Simulation summary

## the sublimation 1/2 Al2(C9H14N2)2(Me)2(s) → AlC10H17N2(g) (C9H14N2 has SMILES CC(C)(C)[N-]Cc1ccc[n-]1), molecular crystal, space group P21/c, 4 formula units per primitive cell
r2SCAN+rVV10//rev-vdW-DF2 results
remark: the same calculation in rev-vdW-DF2 missed its lab check on differences between like compounds
static energy of sublimation ΔE_sub, phonons and molecular vibrations excluded: 204.5 kJ/mol
latent heat of sublimation at 298 K, estimated by subtracting 2RT from the static energy: 199.6 kJ/mol

## sublimation Zn4(C4H10NO)4(Me)4(s) → Zn4(C4H10NO)4(Me)4(g) (C4H10NO has SMILES CCN([O-])CC), molecular crystal, space group P21/c, Z = 4 in the primitive cell
rev-vdW-DF2 results
remark: this method missed its lab check on differences between like compounds; this functional's sublimation energies depend on the pseudopotentials
static energy of sublimation ΔE_sub, phonons and molecular vibrations excluded: 162.6 kJ/mol
latent heat of sublimation at 298 K, estimated by subtracting 2RT from the static energy: 157.6 kJ/mol
E_coh (relative to isolated molecules at the in-crystal geometry): 171.0 kJ/mol
molecular relaxation energy (gas-phase minimum minus isolated molecule at its crystal geometry): -8.4 kJ/mol